r²SCAN predicts that the (133) surface of K2P3 [Fddd] has an E_surf of 0.27 J/m2. r²SCAN+rVV10 gives the (210) surface of HgIn2S4 [Fd-3m] an E_surf of 0.65 J/m2. r²SCAN predicts that the SnAg2Te2S (1 1 -1) surface [Cc] has an E_surf of 0.23 J/m2. r²SCAN gives the AlGaP2 (0 0 1) surface [P-4m2] an E_surf of 1.21 J/m2. r²SCAN predicts that the (10-10) surface of Ba6Ru3O14 [P3] has an E_surf of 0.42 J/m2. r²SCAN gives the ZnCu2GeTe3S (0 2 1) surface [Cm] an E_surf of 0.40 J/m2. r²SCAN predicts that the (111) surface of Hg2Ru2O7 [Fd-3m] has an E_surf of 1.03 J/m2. r²SCAN+rVV10 gives the Sn2Ca2As3P (2 2 -1) surface [C2] (remark: perhaps lowered by a distortion) an E_surf of 0.66 J/m2.